Relaxed structures from a DFT study of SiFCH3 adsorbed on Pt(111)

They can include metastable forms and reference structures, such as a clean host or a free molecule. Learned potentials proposed many of the starting structures, and made any amorphous part.

A slab (CFH3Pt76Si), relaxed in rev-vdW-DF2 with the first 38 atoms held:
82
Lattice="12.1874 0 0 -6.0937 10.5546 0 0 0 25" pbc="T T F"
Pt 0 0 6
Pt 4.811 0.555 6
Pt 9.622 1.111 6
Pt 2.245 1.667 6
Pt 7.056 2.222 6
Pt -0.321 2.777 6
Pt 4.49 3.333 6
Pt 9.301 3.889 6
Pt 1.924 4.444 6
Pt 6.735 5 6
Pt -0.641 5.555 6
Pt 4.169 6.111 6
Pt -3.207 6.666 6
Pt 1.604 7.222 6
Pt 6.414 7.777 6
Pt -0.962 8.333 6
Pt 3.849 8.888 6
Pt -3.528 9.444 6
Pt 1.283 9.999 6
Pt 3.207 0.37 8.283
Pt 8.018 0.926 8.283
Pt 0.641 1.481 8.283
Pt 5.452 2.037 8.283
Pt 10.263 2.592 8.283
Pt 2.886 3.148 8.283
Pt 7.697 3.703 8.283
Pt 0.321 4.259 8.283
Pt 5.132 4.814 8.283
Pt -2.245 5.37 8.283
Pt 2.566 5.925 8.283
Pt 7.377 6.481 8.283
Pt 0 7.036 8.283
Pt 4.811 7.592 8.283
Pt -2.566 8.147 8.283
Pt 2.245 8.703 8.283
Pt -5.132 9.258 8.283
Pt -0.321 9.814 8.283
Pt 4.49 10.369 8.283
Pt 1.604 0.177 10.539
Pt 6.42 0.737 10.537
Pt 11.231 1.284 10.539
Pt 3.851 1.85 10.54
Pt 8.667 2.406 10.54
Pt 1.283 2.961 10.537
Pt 6.102 3.522 10.535
Pt -1.283 4.072 10.543
Pt 3.532 4.632 10.54
Pt 0.952 5.739 10.541
Pt 3.208 7.403 10.543
Pt 0.637 8.511 10.538
Pt -1.925 9.622 10.538
Pt 2.898 10.173 10.54
Pt 8.348 5.194 10.562
Pt 5.781 6.305 10.563
Pt -1.626 6.848 10.569
Pt -4.173 7.947 10.575
Pt 5.47 9.05 10.569
Pt -0.002 0.013 12.838
Pt 4.823 0.562 12.831
Pt 9.628 1.108 12.835
Pt 2.247 1.68 12.831
Pt 7.066 2.217 12.829
Pt -0.316 2.785 12.833
Pt 4.492 3.337 12.83
Pt 9.311 3.878 12.839
Pt 1.926 4.446 12.829
Pt 6.73 4.97 12.82
Pt -0.633 5.56 12.845
Pt 4.163 6.11 12.84
Pt 1.611 7.226 12.834
Pt -0.943 8.337 12.837
Pt 3.852 8.893 12.846
Pt -3.509 9.48 12.82
Pt 1.291 10.005 12.83
Pt -3.167 6.657 12.985
Pt 6.389 7.797 12.985
Si 7.702 7.219 14.816
H -3.552 9.385 15.613
F 7.17 5.984 15.717
C -3.944 8.473 16.088
H -3.159 8.028 16.719
H -4.804 8.734 16.723

A slab (CFH3Pt76Si), relaxed in rev-vdW-DF2 with the first 38 atoms held:
82
Lattice="12.1874 0 0 -6.0937 10.5546 0 0 0 25" pbc="T T F"
Pt 0 0 6
Pt 4.811 0.555 6
Pt 9.622 1.111 6
Pt 2.245 1.667 6
Pt 7.056 2.222 6
Pt -0.321 2.777 6
Pt 4.49 3.333 6
Pt 9.301 3.889 6
Pt 1.924 4.444 6
Pt 6.735 5 6
Pt -0.641 5.555 6
Pt 4.169 6.111 6
Pt -3.207 6.666 6
Pt 1.604 7.222 6
Pt 6.414 7.777 6
Pt -0.962 8.333 6
Pt 3.849 8.888 6
Pt -3.528 9.444 6
Pt 1.283 9.999 6
Pt 3.207 0.37 8.283
Pt 8.018 0.926 8.283
Pt 0.641 1.481 8.283
Pt 5.452 2.037 8.283
Pt 10.263 2.592 8.283
Pt 2.886 3.148 8.283
Pt 7.697 3.703 8.283
Pt 0.321 4.259 8.283
Pt 5.132 4.814 8.283
Pt -2.245 5.37 8.283
Pt 2.566 5.925 8.283
Pt 7.377 6.481 8.283
Pt 0 7.036 8.283
Pt 4.811 7.592 8.283
Pt -2.566 8.147 8.283
Pt 2.245 8.703 8.283
Pt -5.132 9.258 8.283
Pt -0.321 9.814 8.283
Pt 4.49 10.369 8.283
Pt 6.414 0.742 10.54
Pt 11.237 1.288 10.539
Pt 3.852 1.848 10.544
Pt 8.667 2.416 10.541
Pt 1.291 2.949 10.542
Pt 6.104 3.524 10.54
Pt -1.277 4.07 10.543
Pt 3.532 4.626 10.538
Pt 0.959 5.736 10.539
Pt 5.784 6.295 10.54
Pt 3.21 7.404 10.539
Pt 0.637 8.516 10.534
Pt 5.463 9.069 10.539
Pt 2.89 10.185 10.535
Pt 1.621 0.161 10.567
Pt 8.354 5.206 10.569
Pt -1.612 6.848 10.565
Pt -4.15 7.962 10.574
Pt -1.933 9.626 10.564
Pt 0.005 0.018 12.837
Pt 4.832 0.572 12.839
Pt 9.631 1.117 12.831
Pt 2.254 1.676 12.845
Pt 7.073 2.23 12.832
Pt -0.309 2.785 12.834
Pt 4.501 3.339 12.832
Pt 9.314 3.893 12.844
Pt 1.941 4.45 12.83
Pt 6.746 4.996 12.838
Pt -0.617 5.552 12.84
Pt 4.176 6.113 12.831
Pt 1.621 7.223 12.83
Pt 6.396 7.78 12.821
Pt -0.915 8.343 12.821
Pt 3.855 8.9 12.83
Pt 1.302 10.011 12.83
Pt -3.193 6.635 12.988
Pt -3.522 9.489 12.984
Si -3.35 8.066 14.815
H 6.496 7.798 15.618
F -2.012 8.219 15.713
C 7.483 7.912 16.09
H 7.687 7.036 16.725
H -4.706 8.814 16.722
